HSE06 on r²SCAN geometries gives an O atom (bonded to 1 In, 1 Ga and 1 Zn at 1.87 to 2.04 Å) in amorphous InGaZnO4 of low density (5.24 g/cm³) (defect-free, quenched sample 3) (remark: such values missed their lab check; a learned potential made the glass) a quadrupole coupling C_Q of ¹⁷O of 5.47 MHz.